DFT results

(010)-oriented Cs2SiSb2 surface (#72)
functional: DFT-r2SCAN
surface energy γ: 0.12 J/m²

(100)-oriented Fe2CoPd surface (#225)
functional: DFT-r2SCAN
surface energy γ: 2.13 J/m²

(111)-oriented ZnGe2(NH3)2(CH3)2SeS3 surface (#1)
functional: DFT-r2SCAN
surface energy γ: 0.14 J/m²

(10-11)-oriented Ir2WO6 surface (#150)
functional: DFT-r2SCAN
remark: may be polar
surface energy γ: 1.74 J/m²

(001)-oriented Cs5Ge2TeS6 surface (#14)
functional: DFT-r2SCAN
surface energy γ: 0.15 J/m²

(11-20)-oriented Ag6SnF12 surface (#148)
functional: DFT-r2SCAN
surface energy γ: 0.28 J/m²

Tl2CdSe2 (Ibam), (121) surface
functional: r²SCAN+rVV10
surface energy γ: 0.37 J/m²

Fe11Co2Rh3 (Pm-3m), (210) surface
functional: DFT-r2SCAN
surface energy γ: 2.64 J/m²